Simulation summary

compound; system; functional; remark; number of s electrons gained within the atom's sphere on introducing the defect
reduced-density amorphous InGaZnO4 (ρ = 4.75 g cm⁻³); "In atom (with a share of the trapped electrons; neighbours O at 2.12, 2.18 and 2.30 Å; nearest metal Ga at 3.04 Å; 1.62 Å from the defect) at an O vacancy (charge 0; the missing O was bonded to 3 In and 1 Ga; nearest metals In at 1.6 Å, In at 2.2 Å, In at 2.5 Å, Ga at 2.6 Å and Zn at 3.4 Å)"; DFT-r2SCAN; a learned potential made the glass; 0.21
a-In–Ga–Zn–O with cation ratio In:Ga:Zn = 5:1:6; "Zn atom (with a share of the trapped electrons; neighbours O at 1.91, 2.12 and 2.13 Å; nearest metal Zn at 2.39 Å; 4.11 Å from the defect) at interstitial H (charge -1; as a hydroxyl; nearest metals Zn at 2.3 Å, Zn at 2.4 Å, Zn at 2.8 Å, Zn at 2.8 Å and In at 2.8 Å)"; DFT-r2SCAN; "a learned potential made the glass; it may ionize in a larger cell; metals trap two of the electrons, and in HSE06 such forms are almost never as stable as charge +1; includes a lasting rearrangement of the glass"; 0.08
a-In–Ga–Zn–O with cation ratio In:Ga:Zn = 2:1:2; "In atom (with a share of the trapped electrons; neighbours O at 2.17, 2.24, 2.24 and 2.30 Å; nearest metal Zn at 2.71 Å; 3.9 Å from the defect) at interstitial H (charge -1; as a hydroxyl; nearest metals In at 2.6 Å, Zn at 2.7 Å, In at 2.7 Å, In at 2.7 Å and In at 2.8 Å)"; DFT-r2SCAN; "a learned potential made the glass; it may ionize in a larger cell; metals trap two of the electrons, and in HSE06 such forms are almost never as stable as charge +1; includes a lasting rearrangement of the glass"; 0.16
a-In–Ga–Zn–O with cation ratio In:Ga:Zn = 1:2:1; "In atom (with a share of the trapped electrons; neighbours O at 2.12, 2.14, 2.22, 2.31 and 2.52 Å; nearest metal Ga at 2.60 Å; 4.31 Å from the defect) at interstitial H (charge -1; as a hydroxyl; nearest metals Ga at 2.4 Å, In at 2.5 Å, Ga at 2.8 Å, Ga at 2.9 Å and In at 3.0 Å)"; DFT-r2SCAN; "a learned potential made the glass; it may ionize in a larger cell; metals trap two of the electrons, and in HSE06 such forms are almost never as stable as charge +1; includes a lasting rearrangement of the glass"; 0.08
amorphous In-Ga-Zn oxide (In:Ga:Zn = 4:2:3); "In atom (with a share of the trapped electrons; neighbours O at 2.09, 2.20, 2.20 and 2.33 Å; nearest metal In at 2.75 Å; 2.15 Å from the defect) at an O vacancy holding one H (charge -1; as H on metal; the missing O was bonded to 3 In; nearest metals In at 1.7 Å, In at 2.1 Å, In at 2.3 Å, Ga at 3.0 Å and Zn at 3.1 Å)"; DFT-r2SCAN; "a learned potential made the glass; it may ionize in a larger cell; metals trap two of the electrons, and in HSE06 such forms are almost never as stable as charge +1"; 0.13
amorphous gallium zinc oxide with an atomic Ga:Zn ratio of 1:1; "Zn atom (with a share of the trapped electrons; neighbours O at 1.99, 2.00 and 2.08 Å; nearest metal Ga at 2.39 Å; 1.59 Å from the defect) at an O vacancy (charge 0; the missing O was bonded to 1 Ga and 2 Zn; nearest metals Ga at 1.4 Å, Zn at 1.6 Å, Zn at 2.2 Å, Ga at 3.1 Å and Ga at 3.5 Å)"; DFT-r2SCAN; a learned potential made the glass; 0.06
In2O3 with an amorphous structure; "In atom (with a share of the trapped electrons; neighbours O at 2.06, 2.06 and 2.09 Å; nearest metal In at 3.23 Å; 2.96 Å from the defect) at interstitial H (charge -1; as a hydroxyl; nearest metals In at 2.6 Å, In at 2.6 Å, In at 2.8 Å, In at 2.9 Å and In at 3.0 Å)"; DFT-r2SCAN; "a learned potential made the glass; it may ionize in a larger cell; metals trap two of the electrons, and in HSE06 such forms are almost never as stable as charge +1; includes a lasting rearrangement of the glass"; 0.09
amorphous indium zinc oxide with an atomic In:Zn ratio of 5:1; "In atom (with a share of the trapped electrons; neighbours O at 2.09, 2.13, 2.24, 2.30 and 2.48 Å; nearest metal In at 2.82 Å; 5.06 Å from the defect) at interstitial H (charge -1; as a hydroxyl; nearest metals In at 2.4 Å, In at 2.6 Å, In at 2.6 Å, In at 2.9 Å and In at 3.0 Å)"; DFT-r2SCAN; "a learned potential made the glass; it may ionize in a larger cell; metals trap two of the electrons, and in HSE06 such forms are almost never as stable as charge +1; includes a lasting rearrangement of the glass"; 0.06
a-In–Ga–Zn–O with cation ratio In:Ga:Zn = 1:3:6; "Ga atom (with a share of the trapped electrons; neighbours O at 1.86, 1.91 and 1.95 Å; nearest metal In at 2.60 Å; 2.54 Å from the defect) at an O vacancy holding one H (charge -1; as H on metal; the missing O was bonded to 2 In, 1 Ga and 1 Zn; nearest metals In at 2.0 Å, Zn at 2.0 Å, Ga at 2.5 Å, In at 2.6 Å and Zn at 3.1 Å)"; DFT-r2SCAN; "a learned potential made the glass; the structure isn't a minimum in HSE06; metals trap two of the electrons, and in HSE06 such forms are almost never as stable as charge +1; includes a lasting rearrangement of the glass"; 0.16
amorphous indium zinc oxide with an atomic In:Zn ratio of 1:5; "Zn atom (with a share of the trapped electrons; neighbours O at 1.95, 1.99 and 2.02 Å; nearest metal Zn at 2.44 Å; 3.89 Å from the defect) at an O vacancy holding one H (charge -1; as H on metal; the missing O was bonded to 4 Zn; nearest metals Zn at 1.8 Å, Zn at 1.9 Å, Zn at 2.1 Å, Zn at 2.7 Å and Zn at 3.1 Å)"; DFT-r2SCAN; "a learned potential made the glass; it may ionize in a larger cell; metals trap two of the electrons, and in HSE06 such forms are almost never as stable as charge +1"; 0.05
a-In–Ga–Zn–O with cation ratio In:Ga:Zn = 3:1:1; "Ga atom (with a share of the trapped electrons; neighbours O at 1.86, 1.89 and 1.94 Å; nearest metal In at 2.71 Å; 1.7 Å from the defect) at an O vacancy (charge 0; the missing O was bonded to 3 In and 1 Ga; nearest metals In at 1.7 Å, Ga at 1.7 Å, In at 2.6 Å, In at 2.8 Å and In at 3.5 Å)"; DFT-r2SCAN; a learned potential made the glass; 0.07
a-In–Ga–Zn–O with cation ratio In:Ga:Zn = 2:1:1; "In atom (with a share of the trapped electrons; neighbours O at 2.16, 2.17 and 2.38 Å; nearest metal Zn at 2.71 Å; 5.19 Å from the defect) at interstitial H (charge -1; as a hydroxyl; nearest metals In at 2.5 Å, In at 2.7 Å, Zn at 2.8 Å, Zn at 2.8 Å and In at 2.9 Å)"; DFT-r2SCAN; "a learned potential made the glass; the structure isn't a minimum in HSE06; metals trap two of the electrons, and in HSE06 such forms are almost never as stable as charge +1; includes a lasting rearrangement of the glass"; 0.22
amorphous In-Ga-Zn oxide (In:Ga:Zn = 3:1:2); "In atom (with a share of the trapped electrons; neighbours O at 2.11, 2.13 and 2.17 Å; nearest metal In at 2.80 Å; 3.19 Å from the defect) at an O vacancy holding one H (charge -1; as H on metal; the missing O was bonded to 1 In, 1 Ga and 2 Zn; nearest metals Zn at 1.9 Å, Ga at 1.9 Å, Zn at 2.4 Å, In at 3.2 Å and Ga at 3.4 Å)"; DFT-r2SCAN; "a learned potential made the glass; it may ionize in a larger cell; metals trap two of the electrons, and in HSE06 such forms are almost never as stable as charge +1"; 0.24
a-In–Ga–Zn–O with cation ratio In:Ga:Zn = 1:3:2; "Ga atom (with a share of the trapped electrons; neighbours O at 1.87, 1.90 and 1.91 Å; nearest metal Ga at 2.49 Å; 4.19 Å from the defect) at interstitial H (charge -1; as a hydroxyl; nearest metals Zn at 2.3 Å, Ga at 2.4 Å, Ga at 2.4 Å, In at 2.8 Å and In at 3.2 Å)"; DFT-r2SCAN; "a learned potential made the glass; metals trap two of the electrons, and in HSE06 such forms are almost never as stable as charge +1; includes a lasting rearrangement of the glass"; 0.09
a-In–Ga–Zn–O with cation ratio In:Ga:Zn = 2:3:1; "In atom (with a share of the trapped electrons; neighbours O at 2.12, 2.15, 2.23 and 2.42 Å; nearest metal In at 2.95 Å; 1.82 Å from the defect) at an O vacancy holding one H (charge -1; as H on metal; the missing O was bonded to 2 In, 1 Ga and 1 Zn; nearest metals In at 1.5 Å, In at 1.8 Å, In at 2.6 Å, In at 2.8 Å and Ga at 3.4 Å)"; DFT-r2SCAN; "a learned potential made the glass; metals trap two of the electrons, and in HSE06 such forms are almost never as stable as charge +1"; 0.12
amorphous indium zinc oxide with an atomic In:Zn ratio of 1:3; "In atom (with a share of the trapped electrons; neighbours O at 2.14, 2.17, 2.19 and 2.36 Å; nearest metal Zn at 2.94 Å; 1.86 Å from the defect) at an O vacancy (charge 0; the missing O was bonded to 1 In and 3 Zn; nearest metals Zn at 1.6 Å, Zn at 1.8 Å, In at 1.9 Å, Zn at 3.1 Å and Zn at 3.2 Å)"; DFT-r2SCAN; "a learned potential made the glass; it may ionize in a larger cell"; 0.09